| crystal | case | theory | remark | result |
|---|---|---|---|---|
| hydroxylated TiO2 (anatase) (001), 4.7 terminal OH/nm^2 | reaction O-H* + AlMe2(OiPr) → O-AlMe(OiPr)* + CH4 (first ligand exchange), 1.28 nm² surface cell | r2SCAN+rVV10 | - | zero-point correction to the activation barrier (from the adsorbed state) -0.11 eV; zero-point correction to the transition-state energy (relative to the separated reactants) -0.01 eV; zero-point correction to the adsorption energy before reaction 0.10 eV; zero-point correction to the reaction energy (from the separated reactants to the separated products) 0.07 eV |
| Si(100)-(2×1), with one Cl on each dimer atom | etch step (*O)2(*SiCl)SiCl + Cl2(g) → (*O)2SiCl2 + *SiCl2 (Cl2 breaking the Si-Si dimer bond; O inserted in two of its back bonds), 1.18 nm² cell | r2SCAN+rVV10 | - | zero-point correction to the activation barrier (from the adsorbed state) 0.00 eV; zero-point correction to the transition-state energy (relative to the separated reactants) 0.00 eV; zero-point correction to the adsorption energy before reaction 0.01 eV; zero-point correction to the reaction energy (from the separated reactants to the product) 0.06 eV |
| (101)-oriented alpha-cristobalite SiO2 with a silanol number of 4.9 OH/nm2 (all single silanols) | reaction O-H* + GeH4 → O-GeH3* + H2 (first ligand exchange), 1.63 nm² supercell | r2SCAN+rVV10 | - | zero-point correction to the activation barrier (from the adsorbed state) -0.12 eV; zero-point correction to the transition-state energy (relative to the separated reactants) -0.08 eV; zero-point correction to the adsorption energy before reaction 0.03 eV; zero-point correction to the reaction energy (from the separated reactants to the separated products) -0.16 eV |
| bare InAs(110) | reaction H2 → H* + H* (dissociative adsorption), 1.57 nm² cell | r2SCAN+rVV10 | - | zero-point correction to the activation barrier (from the adsorbed state) -0.04 eV; zero-point correction to the transition-state energy (relative to the separated reactants) 0.01 eV; zero-point correction to the adsorption energy before reaction 0.06 eV; zero-point correction to the reaction energy (from the separated reactants to the product) 0.09 eV |
| otherwise clean Ge(001)-2×1 under −3.0% in-plane strain | reaction SiH2Cl* → SiH2* + Cl* (decomposition of an adsorbed fragment; the group's Cl moves to a surface Ge atom that is three or more bonds from its site, and its Si atom bonds to a surface Ge atom that is two bonds from its site) at the two atoms of one dimer (Ge-SiH2Cl and Ge-Cl), 2.41 nm² surface cell | r2SCAN+rVV10 | other bonds change too; the reference surface relaxed to a lower form | zero-point correction to the activation barrier -0.03 eV |
| hydroxylated monoclinic ZrO2(-111) with 4.5 bridging OH/nm² | reaction O-H* + SiH2Cl2 → O-SiH2Cl* + HCl (first ligand exchange), 1.33 nm² surface cell | r2SCAN+rVV10 | the saddle covers only part of the step | zero-point correction to the activation barrier (from the adsorbed state) -0.05 eV; zero-point correction to the transition-state energy (relative to the separated reactants) 0.02 eV |
| (0001)-oriented β-Si3N4 covered by NH2 and NH species at respective areal densities of 6.0 and 6.0 per nm² | etch step (*N)2SnF2 + HCl(g) → (*N)SnClF2 + *NH (HCl breaking the Sn-N back bond; once the site has reacted with 1 HF; Sn in place of the reacting Si atom; the site also has a dative bond to *NH2), 1.50 nm² surface cell | r2SCAN+rVV10 | a proton is already shared or passed in the adsorbed state | zero-point correction to the activation barrier (from the adsorbed state) -0.16 eV; zero-point correction to the adsorption energy before reaction 0.18 eV |
| GaN(0001) (0.75 ML NH2 + 0.25 ML NH3, occupying all Ga top sites) | etch step *Ga + *NH2 + HCl(g) + H2O(g) → *Ga-Cl + H2O(g) + NH3(g) (HCl turning NH2 into NH3, with H2O as the proton's relay), 1.05 nm² surface cell | r2SCAN+rVV10 | the polar slab has an unscreened field; the saddle may be that of another motion | zero-point correction to the activation barrier (from an intermediate) -0.07 eV; zero-point correction to the transition-state energy (relative to the separated reactants) 0.21 eV |
| hydroxylated (0001) surface of hexagonal La2O3 with 10.0 OH groups per nm² | reaction O-H* + LaCp3 → O-La(C5H5)2* + CpH (first ligand exchange), 1.20 nm² surface cell | r2SCAN+rVV10 | - | zero-point correction to the activation barrier (from the adsorbed state) -0.11 eV; zero-point correction to the transition-state energy (relative to the separated reactants) -0.11 eV; zero-point correction to the adsorption energy before reaction 0.00 eV; zero-point correction to the reaction energy (from the separated reactants to the separated products) -0.02 eV |
| adsorbate-free rutile-type SnO2(110) | ligand transfer O* + Hacnac → O-H* + acnac* (acnac = 4-iminopent-2-en-2-olate), which hands acnac to a top Sn atom (originally bonded to 5 O), 1.29 nm² surface cell | r2SCAN+rVV10 | sensitive to the slab's thickness | zero-point correction to the activation barrier (from the adsorbed state) -0.12 eV; zero-point correction to the transition-state energy (relative to the separated reactants) -0.08 eV; zero-point correction to the adsorption energy before reaction 0.04 eV; zero-point correction to the reaction energy (from the separated reactants to the product) 0.02 eV |
| bare wurtzite ZnO(10-10) | ligand transfer O* + SOBr2 → O-SOBr* + Br*, which hands Br to a top Zn atom (originally bonded to 3 O), 1.34 nm² cell | r2SCAN+rVV10 | other bonds change too; the saddle covers only a later part of the step | zero-point correction to the activation barrier (from the start of the path) 0.00 eV; zero-point correction to the transition-state energy (relative to the separated reactants) 0.02 eV |
| otherwise clean Ge(001) 2×1 surface with one substitutional P atom dimerised with the first atom | reaction Cl* + H* → HCl(g) (recombinative desorption) at neighbouring atoms of two dimers in one row (Ge-Cl and Ge-H), 2.56 nm² surface cell | r2SCAN+rVV10 | - | zero-point correction to the activation barrier -0.07 eV; zero-point correction to the reaction energy (to the separated products) -0.06 eV |